Relaxed structures from a DFT study of F at the coincidence interface of Ru(0001) with N-terminated TiN(111)

They can include metastable forms and reference structures, such as a clean host or a free molecule. Learned potentials proposed many of the starting structures, and made any amorphous part.

A periodic cell (FN52Ru95Ti39), relaxed in r2SCAN with the first 42 atoms held:
187
Lattice="10.8172 0 0 -5.4086 9.368 0 0 0 21.232" pbc="T T T"
Ti 9.142 0.447 17.533
Ti 2.053 4.12 17.533
Ti -0.006 6.266 17.526
Ti 2.904 6.96 17.526
Ti -2.039 8.423 17.533
Ti 0.849 9.133 17.526
Ti 4.146 1.973 17.613
Ti 7.047 2.635 17.568
Ti -0.863 3.334 17.613
Ti 4.995 4.84 17.568
Ti -2.886 5.515 17.568
Ti 5.872 7.684 17.613
Ti 1.249 1.207 17.658
N 6.658 4.33 18.434
N 5.812 1.442 18.498
N 8.687 2.13 18.496
N 3.737 3.673 18.496
N -1.236 5.042 18.498
N 4.58 6.506 18.498
N -3.269 7.188 18.496
N 1.652 5.78 18.646
N -0.401 7.94 18.646
N 2.496 8.638 18.646
N 2.963 0.699 18.653
N 0.832 2.946 18.653
N 5.36 9.345 18.653
Ru 1.287 4.35 20.306
Ru -1.457 8.971 20.306
Ru 3.917 9.037 20.306
Ru 2.669 1.918 20.371
Ru 5.381 1.933 20.412
Ru 8.085 2.048 20.424
Ru -0.076 2.082 20.371
Ru 3.967 4.235 20.424
Ru 6.658 4.33 20.426
Ru -1.445 4.423 20.412
Ru 2.571 6.641 20.393
Ru 5.22 6.634 20.412
Ru -2.897 6.708 20.424
Ru -0.116 6.714 20.393
Ru -4.254 8.991 20.371
Ru 1.291 9.004 20.393
Ru -0.093 0.438 1.21
Ru 2.609 0.417 1.209
Ru 5.308 0.416 1.223
Ru 8.028 0.43 1.213
Ru -1.426 2.775 1.24
Ru 1.272 2.766 1.214
Ru 3.966 2.751 1.239
Ru -0.074 5.105 1.225
Ru 2.616 5.105 1.216
Ru -4.16 7.462 1.241
Ru -1.446 7.453 1.217
Ru 1.262 7.452 1.212
Ru 3.961 7.466 1.227
Ru 6.677 2.774 1.254
Ru -2.803 5.111 1.25
Ru 5.321 5.102 1.252
Ru 1.285 4.33 3.348
Ru -0.074 6.67 3.346
Ru 2.631 6.665 3.35
Ru -1.425 9.004 3.345
Ru 3.979 9.014 3.344
Ru -0.07 1.992 3.363
Ru 2.635 1.98 3.36
Ru 5.344 1.98 3.361
Ru 8.044 1.992 3.361
Ru -1.426 4.338 3.371
Ru 3.989 4.319 3.371
Ru 6.689 4.325 3.376
Ru -2.781 6.665 3.36
Ru 5.326 6.659 3.362
Ru -4.135 9.009 3.355
Ru 1.283 9.012 3.352
Ru -0.048 0.416 5.491
Ru 2.652 0.427 5.492
Ru 5.354 0.425 5.52
Ru 8.064 0.418 5.515
Ru -1.406 2.761 5.511
Ru 1.292 2.767 5.498
Ru 4.002 2.764 5.51
Ru 6.702 2.766 5.52
Ru -2.761 5.103 5.524
Ru -0.054 5.106 5.531
Ru 2.653 5.109 5.522
Ru 5.369 5.107 5.529
Ru -1.4 7.45 5.513
Ru 4.007 7.446 5.519
Ru -4.105 7.452 5.495
Ru 1.299 7.454 5.52
Ru -0.037 1.978 7.607
Ru 2.666 1.986 7.605
Ru 5.334 1.961 7.641
Ru 8.114 1.971 7.631
Ru 1.318 4.33 7.626
Ru -2.738 6.648 7.636
Ru 2.662 6.672 7.648
Ru 5.384 6.651 7.65
Ru -4.085 9.008 7.603
Ru -1.392 9.011 7.615
Ru 4.025 9.014 7.61
Ru -1.399 4.335 7.686
Ru 4.044 4.323 7.663
Ru 6.723 4.355 7.694
Ru -0.022 6.665 7.653
Ru 1.319 9.019 7.683
F 6.765 2.74 9.158
Ru 1.259 2.759 9.65
Ru 8.135 0.306 9.747
Ru -0.011 0.366 9.659
Ru 5.346 0.409 9.746
Ru 2.692 0.476 9.657
Ru -1.336 2.693 9.715
Ru 3.909 2.83 9.737
Ru 2.649 5.138 9.699
Ru 1.34 7.448 9.731
Ru 4.073 7.424 9.674
Ru -3.989 7.464 9.679
Ru -1.319 7.502 9.679
Ru -0.029 5.1 9.753
Ru -2.644 5.154 9.84
Ru 5.368 5.216 9.832
N 6.64 4.42 11.363
N 1.594 5.79 11.433
N 5.748 1.42 11.486
N 8.678 2.136 11.468
N -1.269 5.079 11.466
N 4.506 6.497 11.491
N -0.443 7.943 11.502
N 2.43 8.634 11.495
N 10.751 0.037 11.633
N 2.877 0.705 11.636
N 0.816 2.915 11.612
N 3.677 3.61 11.558
N -3.397 7.255 11.6
Ti 5.403 3.109 12.412
Ti 8.248 3.861 12.437
Ti 7.442 0.992 12.51
Ti -0.458 1.734 12.507
Ti 2.467 2.39 12.52
Ti 6.158 6.037 12.512
Ti -1.722 6.764 12.523
Ti 4.092 8.187 12.538
Ti -3.816 8.917 12.513
Ti 4.555 0.228 12.564
Ti 0.372 4.601 12.569
Ti 3.258 5.279 12.555
Ti 1.213 7.453 12.584
N 9.112 0.489 13.845
N 4.138 1.945 13.844
N 7.036 2.666 13.786
N -0.881 3.372 13.824
N 4.968 4.821 13.804
N -2.942 5.53 13.813
N -0.038 6.256 13.829
N 2.885 6.977 13.829
N 0.799 9.143 13.83
N 1.216 1.216 13.891
N 2.04 4.097 13.851
N 5.792 7.703 13.862
N -2.111 8.418 13.871
Ti 5.793 1.439 15.029
Ti 8.714 2.172 15.026
Ti 3.725 3.624 15.032
Ti 6.628 4.335 14.99
Ti -1.255 5.049 15.032
Ti 1.643 5.795 15.044
Ti 4.53 6.519 15.04
Ti -3.345 7.219 15.049
Ti -0.424 7.912 15.042
Ti 2.446 8.656 15.036
Ti 10.789 0.01 15.074
Ti 2.891 0.735 15.079
Ti 0.812 2.899 15.071
N 7.477 0.971 16.233
N 5.389 3.131 16.208
N 8.303 3.85 16.206
N 3.307 5.292 16.239
N 6.222 6.018 16.21
N -1.68 6.738 16.239
N 4.565 0.251 16.252
N -0.424 1.695 16.281
N 2.476 2.4 16.285
N 0.4 4.574 16.256
N 1.234 7.456 16.264
N 4.141 8.18 16.257
N -3.766 8.908 16.287

A periodic cell (FN52Ru95Ti39), relaxed in r2SCAN with the first 42 atoms held:
187
Lattice="10.8172 0 0 -5.4086 9.368 0 0 0 21.232" pbc="T T T"
Ti 9.142 0.447 17.533
Ti 2.053 4.12 17.533
Ti -0.006 6.266 17.526
Ti 2.904 6.96 17.526
Ti -2.039 8.423 17.533
Ti 0.849 9.133 17.526
Ti 4.146 1.973 17.613
Ti 7.047 2.635 17.568
Ti -0.863 3.334 17.613
Ti 4.995 4.84 17.568
Ti -2.886 5.515 17.568
Ti 5.872 7.684 17.613
Ti 1.249 1.207 17.658
N 6.658 4.33 18.434
N 5.812 1.442 18.498
N 8.687 2.13 18.496
N 3.737 3.673 18.496
N -1.236 5.042 18.498
N 4.58 6.506 18.498
N -3.269 7.188 18.496
N 1.652 5.78 18.646
N -0.401 7.94 18.646
N 2.496 8.638 18.646
N 2.963 0.699 18.653
N 0.832 2.946 18.653
N 5.36 9.345 18.653
Ru 1.287 4.35 20.306
Ru -1.457 8.971 20.306
Ru 3.917 9.037 20.306
Ru 2.669 1.918 20.371
Ru 5.381 1.933 20.412
Ru 8.085 2.048 20.424
Ru -0.076 2.082 20.371
Ru 3.967 4.235 20.424
Ru 6.658 4.33 20.426
Ru -1.445 4.423 20.412
Ru 2.571 6.641 20.393
Ru 5.22 6.634 20.412
Ru -2.897 6.708 20.424
Ru -0.116 6.714 20.393
Ru -4.254 8.991 20.371
Ru 1.291 9.004 20.393
Ru -0.11 0.428 1.21
Ru 2.594 0.413 1.213
Ru 5.29 0.408 1.221
Ru 8.013 0.423 1.211
Ru 3.948 2.744 1.24
Ru -1.441 2.769 1.241
Ru 1.258 2.761 1.213
Ru 6.66 2.768 1.249
Ru -2.815 5.105 1.249
Ru -0.088 5.101 1.22
Ru 2.599 5.099 1.21
Ru 5.305 5.098 1.249
Ru -1.462 7.45 1.21
Ru 1.248 7.446 1.216
Ru -4.176 7.458 1.241
Ru 3.945 7.462 1.221
Ru -0.109 6.656 3.347
Ru 2.597 6.653 3.347
Ru 1.245 9.001 3.342
Ru -0.103 1.977 3.36
Ru 2.6 1.968 3.364
Ru 5.31 1.968 3.357
Ru 8.007 1.978 3.355
Ru -1.459 4.325 3.36
Ru 1.253 4.317 3.356
Ru 3.951 4.311 3.354
Ru 6.657 4.315 3.359
Ru -2.816 6.654 3.351
Ru 5.292 6.651 3.359
Ru -4.17 9 3.358
Ru -1.459 8.991 3.359
Ru 3.944 9.002 3.356
Ru -0.11 0.397 5.5
Ru 2.599 0.407 5.501
Ru 5.293 0.41 5.526
Ru 8.001 0.4 5.509
Ru -1.461 2.736 5.498
Ru 1.236 2.747 5.505
Ru 3.943 2.749 5.498
Ru 6.644 2.746 5.505
Ru -2.809 5.074 5.511
Ru -0.109 5.08 5.518
Ru 2.6 5.096 5.529
Ru 5.312 5.086 5.503
Ru -4.158 7.434 5.493
Ru -1.459 7.426 5.513
Ru 1.236 7.43 5.521
Ru 3.953 7.426 5.521
Ru -0.117 1.942 7.611
Ru 2.589 1.965 7.607
Ru 7.975 1.964 7.624
Ru 1.252 4.303 7.629
Ru 3.977 4.311 7.631
Ru -2.811 6.608 7.626
Ru -0.096 6.645 7.623
Ru 2.565 6.646 7.639
Ru 5.338 6.625 7.628
Ru -4.159 8.985 7.602
Ru -1.457 8.973 7.636
Ru 1.203 8.976 7.609
Ru 3.945 8.985 7.618
Ru 5.293 1.963 7.668
Ru -1.47 4.278 7.66
Ru 6.66 4.285 7.676
F 1.774 7.437 9.601
Ru -0.072 0.34 9.663
Ru 7.994 0.305 9.697
Ru 2.609 0.459 9.658
Ru 9.284 2.593 9.681
Ru 1.178 2.734 9.665
Ru 3.87 2.838 9.685
Ru -0.144 5.04 9.711
Ru 2.581 5.068 9.726
Ru -4.045 7.433 9.674
Ru -1.395 7.42 9.695
Ru 4.103 7.38 9.685
Ru 5.254 0.416 9.788
Ru 6.589 2.657 9.801
Ru -2.734 5.028 9.79
Ru 5.345 5.139 9.772
N 6.674 4.337 11.312
N -0.415 8.009 11.42
N 5.856 1.464 11.484
N -1.243 5.106 11.477
N 1.66 5.724 11.498
N 4.545 6.496 11.502
N -0.014 0.048 11.646
N 2.918 0.71 11.628
N 8.792 2.218 11.613
N 0.864 2.912 11.638
N 3.723 3.598 11.575
N -3.336 7.26 11.572
N 2.536 8.755 11.555
Ti 1.261 7.473 12.375
Ti -0.389 1.733 12.53
Ti 2.514 2.391 12.519
Ti 5.415 3.136 12.495
Ti 8.351 3.914 12.504
Ti 3.307 5.285 12.549
Ti 6.214 6.047 12.485
Ti -1.663 6.795 12.539
Ti 4.145 8.197 12.541
Ti -3.761 8.914 12.515
Ti 4.599 0.26 12.576
Ti 7.532 1.018 12.551
Ti 0.427 4.602 12.556
N 4.174 1.952 13.849
N 7.069 2.679 13.824
N 5.005 4.829 13.811
N -2.905 5.547 13.809
N 0.011 6.285 13.799
N 2.908 6.989 13.81
N 5.831 7.697 13.85
N 0.839 9.146 13.813
N 9.165 0.501 13.875
N 1.254 1.221 13.91
N -0.836 3.393 13.861
N 2.075 4.101 13.864
N -2.07 8.438 13.853
Ti 3.746 3.625 15.045
Ti 6.661 4.347 15
Ti -1.233 5.068 15.045
Ti 1.665 5.821 15.025
Ti 4.576 6.51 15.042
Ti -3.312 7.222 15.041
Ti -0.385 7.927 15.028
Ti 2.465 8.653 15.027
Ti 0.004 0.009 15.083
Ti 2.924 0.739 15.079
Ti 5.821 1.454 15.051
Ti 8.736 2.183 15.054
Ti 0.834 2.91 15.084
N 7.495 0.97 16.239
N 5.409 3.138 16.216
N 8.33 3.862 16.218
N 3.323 5.301 16.235
N 6.242 6.029 16.215
N -1.656 6.748 16.238
N 4.585 0.253 16.254
N -0.403 1.694 16.29
N 2.493 2.408 16.29
N 0.419 4.585 16.254
N 1.252 7.461 16.26
N 4.159 8.178 16.252
N -3.745 8.912 16.29

A periodic cell (FN52Ru95Ti39), relaxed in r2SCAN with the first 42 atoms held:
187
Lattice="10.8172 0 0 -5.4086 9.368 0 0 0 21.232" pbc="T T T"
Ti 9.142 0.447 17.533
Ti 2.053 4.12 17.533
Ti -0.006 6.266 17.526
Ti 2.904 6.96 17.526
Ti -2.039 8.423 17.533
Ti 0.849 9.133 17.526
Ti 4.146 1.973 17.613
Ti 7.047 2.635 17.568
Ti -0.863 3.334 17.613
Ti 4.995 4.84 17.568
Ti -2.886 5.515 17.568
Ti 5.872 7.684 17.613
Ti 1.249 1.207 17.658
N 6.658 4.33 18.434
N 5.812 1.442 18.498
N 8.687 2.13 18.496
N 3.737 3.673 18.496
N -1.236 5.042 18.498
N 4.58 6.506 18.498
N -3.269 7.188 18.496
N 1.652 5.78 18.646
N -0.401 7.94 18.646
N 2.496 8.638 18.646
N 2.963 0.699 18.653
N 0.832 2.946 18.653
N 5.36 9.345 18.653
Ru 1.287 4.35 20.306
Ru -1.457 8.971 20.306
Ru 3.917 9.037 20.306
Ru 2.669 1.918 20.371
Ru 5.381 1.933 20.412
Ru 8.085 2.048 20.424
Ru -0.076 2.082 20.371
Ru 3.967 4.235 20.424
Ru 6.658 4.33 20.426
Ru -1.445 4.423 20.412
Ru 2.571 6.641 20.393
Ru 5.22 6.634 20.412
Ru -2.897 6.708 20.424
Ru -0.116 6.714 20.393
Ru -4.254 8.991 20.371
Ru 1.291 9.004 20.393
Ru -0.112 0.443 1.208
Ru 2.59 0.425 1.212
Ru 5.291 0.421 1.22
Ru 8.009 0.435 1.22
Ru -1.442 2.78 1.238
Ru 1.253 2.772 1.21
Ru 3.949 2.756 1.242
Ru 6.657 2.78 1.25
Ru -2.818 5.117 1.247
Ru -0.09 5.112 1.224
Ru 2.599 5.112 1.214
Ru -4.178 7.47 1.239
Ru -1.463 7.461 1.21
Ru 1.246 7.458 1.209
Ru 3.943 7.474 1.222
Ru 5.303 5.109 1.25
Ru 1.249 4.341 3.348
Ru -2.819 6.682 3.348
Ru -0.113 6.683 3.34
Ru -1.464 9.016 3.343
Ru 1.243 9.025 3.347
Ru 3.941 9.029 3.348
Ru -0.108 2.001 3.373
Ru 2.595 1.994 3.36
Ru 5.308 1.993 3.373
Ru 8.003 2.003 3.354
Ru 3.949 4.339 3.358
Ru 6.649 4.342 3.362
Ru -1.462 4.351 3.356
Ru 2.594 6.685 3.358
Ru 5.287 6.678 3.356
Ru -4.174 9.024 3.358
Ru -0.112 0.436 5.504
Ru 5.291 0.445 5.519
Ru 7.986 0.441 5.524
Ru 2.594 0.45 5.494
Ru -1.47 2.784 5.497
Ru 1.226 2.786 5.501
Ru 3.934 2.793 5.501
Ru 6.635 2.796 5.516
Ru -2.82 5.124 5.5
Ru -0.113 5.127 5.513
Ru 2.584 5.14 5.515
Ru 5.295 5.139 5.506
Ru -4.163 7.471 5.495
Ru -1.457 7.469 5.512
Ru 1.236 7.475 5.522
Ru 3.944 7.479 5.54
Ru -0.126 1.996 7.613
Ru 2.578 2.016 7.603
Ru 7.934 2.014 7.598
Ru 1.234 4.345 7.615
Ru -1.475 4.36 7.627
Ru 3.947 4.373 7.622
Ru -2.812 6.665 7.624
Ru 5.303 6.695 7.646
Ru -4.139 9.027 7.595
Ru -1.473 9.027 7.613
Ru 1.247 9.046 7.642
Ru 3.913 9.035 7.62
Ru 5.288 2.025 7.66
Ru 6.637 4.356 7.667
Ru -0.097 6.687 7.661
Ru 2.573 6.73 7.679
Ru 2.627 0.497 9.649
Ru -0.003 0.362 9.658
Ru 5.301 0.488 9.7
F 8.657 0.625 9.664
Ru -1.538 2.717 9.668
Ru 1.181 2.79 9.662
Ru 3.846 2.908 9.678
Ru -0.176 5.073 9.702
Ru 2.51 5.166 9.689
Ru 5.286 5.223 9.741
Ru 3.996 7.41 9.743
Ru -4.044 7.476 9.687
Ru -1.409 7.493 9.684
Ru 6.506 2.82 9.831
Ru -2.777 5.062 9.754
Ru 1.245 7.54 9.845
N 5.894 1.405 11.442
N 6.655 4.332 11.367
N -0.367 7.922 11.449
N -1.225 5.099 11.498
N 1.677 5.759 11.501
N 4.545 6.453 11.498
N 2.478 8.502 11.485
N 10.787 0.006 11.624
N 2.936 0.678 11.627
N 8.784 2.226 11.585
N 0.877 2.899 11.638
N 3.752 3.554 11.602
N -3.341 7.236 11.582
Ti 7.559 0.893 12.418
Ti -0.396 1.706 12.489
Ti 2.526 2.359 12.513
Ti 5.45 3.076 12.497
Ti 8.364 3.896 12.493
Ti 0.436 4.587 12.55
Ti 3.318 5.234 12.546
Ti 6.214 6.011 12.498
Ti -1.663 6.772 12.54
Ti 4.119 8.142 12.539
Ti -3.775 8.894 12.508
Ti 4.617 0.218 12.554
Ti 1.259 7.413 12.611
N 9.152 0.467 13.83
N 4.184 1.92 13.845
N 7.08 2.64 13.801
N 5.011 4.798 13.821
N -2.909 5.522 13.816
N 0.001 6.235 13.844
N 5.828 7.675 13.848
N 0.856 9.13 13.812
N 1.254 1.198 13.894
N -0.833 3.364 13.854
N 2.08 4.077 13.868
N 2.925 6.944 13.851
N -2.061 8.414 13.852
Ti 5.837 1.413 15.03
Ti 8.727 2.153 15.024
Ti 3.758 3.601 15.041
Ti 6.664 4.325 15.009
Ti -1.225 5.053 15.043
Ti 4.571 6.498 15.048
Ti -3.31 7.205 15.037
Ti -0.392 7.907 15.048
Ti 2.477 8.644 15.036
Ti 2.931 0.715 15.072
Ti 0.833 2.88 15.076
Ti 1.674 5.78 15.057
Ti -5.402 9.358 15.071
N 7.502 0.958 16.237
N 5.415 3.119 16.211
N 8.327 3.839 16.211
N 3.33 5.281 16.242
N 6.247 6.011 16.212
N -1.659 6.735 16.244
N 4.587 0.242 16.254
N -0.402 1.681 16.282
N 2.495 2.391 16.286
N 0.419 4.564 16.259
N 1.254 7.449 16.267
N 4.164 8.168 16.255
N -3.747 8.902 16.286

A periodic cell (FN52Ru95Ti39), relaxed in r2SCAN with the first 42 atoms held:
187
Lattice="10.8172 0 0 -5.4086 9.368 0 0 0 21.232" pbc="T T T"
Ti 9.142 0.447 17.533
Ti 2.053 4.12 17.533
Ti -0.006 6.266 17.526
Ti 2.904 6.96 17.526
Ti -2.039 8.423 17.533
Ti 0.849 9.133 17.526
Ti 4.146 1.973 17.613
Ti 7.047 2.635 17.568
Ti -0.863 3.334 17.613
Ti 4.995 4.84 17.568
Ti -2.886 5.515 17.568
Ti 5.872 7.684 17.613
Ti 1.249 1.207 17.658
N 6.658 4.33 18.434
N 5.812 1.442 18.498
N 8.687 2.13 18.496
N 3.737 3.673 18.496
N -1.236 5.042 18.498
N 4.58 6.506 18.498
N -3.269 7.188 18.496
N 1.652 5.78 18.646
N -0.401 7.94 18.646
N 2.496 8.638 18.646
N 2.963 0.699 18.653
N 0.832 2.946 18.653
N 5.36 9.345 18.653
Ru 1.287 4.35 20.306
Ru -1.457 8.971 20.306
Ru 3.917 9.037 20.306
Ru 2.669 1.918 20.371
Ru 5.381 1.933 20.412
Ru 8.085 2.048 20.424
Ru -0.076 2.082 20.371
Ru 3.967 4.235 20.424
Ru 6.658 4.33 20.426
Ru -1.445 4.423 20.412
Ru 2.571 6.641 20.393
Ru 5.22 6.634 20.412
Ru -2.897 6.708 20.424
Ru -0.116 6.714 20.393
Ru -4.254 8.991 20.371
Ru 1.291 9.004 20.393
Ru -0.107 0.444 1.208
Ru 2.59 0.427 1.212
Ru 5.295 0.423 1.227
Ru 8.011 0.439 1.211
Ru -1.44 2.785 1.239
Ru 1.258 2.777 1.21
Ru 3.949 2.763 1.243
Ru -2.815 5.121 1.247
Ru -0.088 5.117 1.221
Ru 2.602 5.115 1.211
Ru -4.176 7.474 1.238
Ru -1.461 7.465 1.213
Ru 1.248 7.463 1.208
Ru 3.947 7.478 1.232
Ru 6.659 2.783 1.251
Ru 5.305 5.112 1.25
Ru 1.254 4.351 3.342
Ru -0.108 6.693 3.341
Ru 2.6 6.691 3.347
Ru -1.461 9.026 3.343
Ru 3.943 9.038 3.343
Ru -0.1 2.011 3.357
Ru 2.6 2.001 3.362
Ru 5.311 2.003 3.36
Ru 8.009 2.012 3.352
Ru 3.955 4.349 3.374
Ru 6.657 4.349 3.361
Ru -1.456 4.361 3.353
Ru -2.814 6.689 3.353
Ru 5.294 6.685 3.359
Ru -4.17 9.031 3.372
Ru 1.252 9.034 3.359
Ru -0.112 0.455 5.506
Ru 2.594 0.46 5.502
Ru 5.298 0.461 5.522
Ru 7.999 0.46 5.519
Ru -1.461 2.796 5.493
Ru 1.241 2.802 5.495
Ru 3.94 2.807 5.501
Ru 6.641 2.808 5.506
Ru -2.809 5.139 5.499
Ru -0.103 5.139 5.519
Ru 2.594 5.15 5.513
Ru 5.308 5.153 5.524
Ru -4.157 7.484 5.497
Ru -1.453 7.487 5.508
Ru 1.245 7.484 5.515
Ru 3.951 7.488 5.539
Ru -0.108 2.035 7.592
Ru 2.587 2.027 7.607
Ru 5.288 2.04 7.636
Ru 7.978 2.05 7.625
Ru -1.466 4.364 7.64
Ru 1.247 4.363 7.623
Ru 3.967 4.402 7.649
Ru -2.796 6.681 7.626
Ru -0.098 6.707 7.648
Ru 5.286 6.698 7.642
Ru 2.622 6.752 7.649
Ru -4.17 9.042 7.615
Ru -1.474 9.052 7.61
Ru 3.919 9.052 7.61
Ru 6.653 4.371 7.669
Ru 1.241 9.047 7.672
Ru -0.078 0.458 9.654
Ru 2.625 0.511 9.662
Ru 5.275 0.536 9.697
Ru 7.933 0.517 9.733
Ru -1.501 2.715 9.682
Ru 1.176 2.786 9.653
Ru 6.564 2.811 9.744
Ru 3.871 2.901 9.682
Ru -0.133 5.119 9.706
Ru 2.547 5.228 9.666
Ru -4.001 7.478 9.688
Ru -1.405 7.516 9.676
Ru -2.739 5.109 9.774
Ru 5.259 5.222 9.815
Ru 1.228 7.51 9.762
F 4.433 7.944 10.06
N 6.664 4.301 11.339
N 2.415 8.622 11.433
N 5.85 1.396 11.502
N -1.238 5.066 11.48
N 1.665 5.755 11.473
N -0.396 7.911 11.471
N 0.015 0.073 11.633
N 2.912 0.673 11.641
N 8.762 2.125 11.561
N 0.86 2.888 11.638
N 3.747 3.518 11.605
N 4.595 6.256 11.569
N -3.364 7.215 11.602
Ti 4.144 8.066 12.178
Ti 4.595 0.205 12.549
Ti 2.503 2.352 12.521
Ti 5.433 3.047 12.509
Ti 8.349 3.846 12.479
Ti 0.422 4.578 12.538
Ti 3.305 5.211 12.537
Ti 6.241 5.954 12.523
Ti -1.665 6.748 12.526
Ti -3.773 8.872 12.528
Ti 7.517 0.933 12.57
Ti -0.408 1.712 12.556
Ti 1.252 7.431 12.585
N 9.158 0.454 13.84
N 7.078 2.634 13.82
N -0.843 3.358 13.85
N -2.906 5.5 13.822
N 0.003 6.233 13.825
N 2.94 6.963 13.786
N 5.816 7.661 13.825
N 0.834 9.114 13.831
N 1.251 1.192 13.91
N 4.169 1.908 13.864
N 2.071 4.068 13.871
N 5.007 4.762 13.851
N -2.072 8.395 13.862
Ti 5.827 1.4 15.045
Ti 8.728 2.159 15.049
Ti 6.665 4.301 15.019
Ti -1.227 5.042 15.031
Ti 1.659 5.765 15.046
Ti 4.556 6.504 15.01
Ti -3.31 7.189 15.049
Ti -0.39 7.902 15.044
Ti 2.497 8.627 15.018
Ti 2.915 0.709 15.079
Ti 0.827 2.871 15.086
Ti 3.749 3.596 15.058
Ti 5.385 9.345 15.053
N 7.5 0.949 16.239
N 5.408 3.114 16.219
N 8.328 3.837 16.221
N 3.326 5.283 16.234
N 6.243 6.008 16.207
N -1.661 6.729 16.242
N 4.161 8.159 16.249
N 4.582 0.234 16.26
N -0.407 1.674 16.286
N 2.489 2.386 16.292
N 0.419 4.566 16.261
N 1.256 7.442 16.257
N -3.751 8.889 16.28
